Computed values

Within LAK, LuBiC$_3$N$_6$ in R3 (+2% biaxial strain in the (0001) plane, other dimensions held) is found to have a calculated min. direct gap of 3.391 eV.